GGA-PBEsol run on TiO2/ZrO2 superlattice (rutile phase, (001) stacking), 2 and 2 cation planes in turn, stress-free, space group I-4, the ideal rutile cell's axes a ≤ b (remark: the same calculation in r2SCAN+rVV10 missed its lab check; undoped rutile TiO2 comes out much too soft) finished: soft-mode frequency along a = 163 cm-1, soft-mode frequency along b = 163 cm-1, soft-mode frequency along c = 170 cm-1, soft-mode share of the ionic permittivity along a = 0.84, soft-mode share of the ionic permittivity along b = 0.84, soft-mode share of the ionic permittivity along c = 0.17
DD-r2SCAN run on diamond cubic Si in Fd-3m, Pt-Zn pair (Pt(Si)–Zn(Si)), net spin 0 μB at charge 0 and 1 μB at charge -1 finished: mass-weighted displacement ΔQ between the charge states (0/-1) = 3.09 amu^½ Å, largest displacement of an atom between the charge states (0/-1) = 0.18 Å